Computed values

## hafnium telluride (HfTe) (P-6m2, hexagonal)
r2SCAN results
magnetic moment: 0.00 Bohr magnetons per atom

## tantalum vanadium cobalt silicide (TaVCo2Si2) (Pmc21, orthorhombic)
r2SCAN results
magnetic moment: 0.00 Bohr magnetons per atom

## PbThTe3 (Fddd)
HSE06 results
magnetic moment: 0.00 Bohr magnetons per atom

## LaNiBi (F-43m)
r2SCAN results
magnetic moment: 0.00 Bohr magnetons per atom

## MgAgSb (I-4c2)
r²SCAN+rVV10 results
magnetic moment: 0.00 Bohr magnetons per atom

## W7O26P2 (P321, trigonal)
r²SCAN+U results
magnetic moment: 0.00 Bohr magnetons per atom

## Mo4Ta2C3N3 (Amm2, orthorhombic)
r2SCAN results
magnetic moment: 0.00 Bohr magnetons per atom

## intermetallic Ti6PtPb (Pm-3, cubic)
r2SCAN results
remark: the magnetic order is undecided
magnetic moment: 0.00 Bohr magnetons per atom

## Li3W2O7 (Cmc21)
r²SCAN+rVV10 results
remark: the magnetic order is undecided
magnetic moment: 0.03 Bohr magnetons per atom

## GaGe8As (R3m, rhombohedral)
r2SCAN results
magnetic moment: 0.00 Bohr magnetons per atom

## BeZr4SiB6 (Pmm2, orthorhombic)
r2SCAN results
magnetic moment: 0.00 Bohr magnetons per atom

## indium aluminum arsenide (In2Al3As5) (I-4m2, tetragonal)
r²SCANh results
magnetic moment: 0.00 Bohr magnetons per atom

## La2RhSi3 (P6/mmm)
r2SCAN results
magnetic moment: 0.00 Bohr magnetons per atom

## Ca4O2F6 (P63/mmc, hexagonal)
r²SCAN+rVV10 results
magnetic moment: 0.00 Bohr magnetons per atom

## mercury zinc selenide (Hg2Zn3Se5) (C2, monoclinic)
r²SCAN+rVV10 results
magnetic moment: 0.00 Bohr magnetons per atom

## CaCo2O4 (P21/m)
r2SCAN results
magnetic moment: 0.00 Bohr magnetons per atom

## nickel manganese titanium oxide (Ni9MnTi6O24) (R3, rhombohedral)
r²SCANh results
remark: the magnetic order is undecided
magnetic moment: 0.23 Bohr magnetons per atom

## TeSe3 (P3121, trigonal)
r2SCAN results
magnetic moment: 0.00 Bohr magnetons per atom

## Bi2TeF4 (R-3m, rhombohedral)
r2SCAN results
magnetic moment: 0.00 Bohr magnetons per atom

## Cr2O4F (P4/n, tetragonal)
r2SCAN results
magnetic moment: 0.00 Bohr magnetons per atom

## Co2Ge3Te3 (R-3, rhombohedral)
r²SCAN+rVV10 results
magnetic moment: 0.00 Bohr magnetons per atom

## MgAg2GeS4 (I-4, tetragonal)
r2SCAN results
magnetic moment: 0.00 Bohr magnetons per atom

## zirconium tantalum telluride (ZrTaTe6) (Pm, monoclinic)
r²SCAN+D4 results
magnetic moment: 0.00 Bohr magnetons per atom

## Th3Pd5-type Er3Si5
r²SCAN+rVV10 results
remark: 4f moments left out
magnetic moment: 0.00 Bohr magnetons per atom